Computed values

DFT-r2SCAN run on La2RhZn5 in Cmcm, No. 63 finished: mean La Bader volume = 22.4 Å³, mean Rh Bader volume = 26.2 Å³, mean Zn Bader volume = 17.8 Å³
r²SCAN+rVV10 run on CsTl2AcI6 in R3, No. 146 finished: mean Cs Bader volume = 41.1 Å³, mean Tl Bader volume = 34.1 Å³, mean Ac Bader volume = 27.6 Å³, mean I Bader volume = 56.6 Å³